Calculated properties

Formula, Symmetry, System, Theory, Remark, Result
Mo2SSe3, -, freestanding sheet, LDA, doubtful, ionization potential 5.54 eV
ZrTaCu2, P4mm, -, LDA, -, density of states within about 0.4 eV of the Fermi energy 0.872 states/eV per atom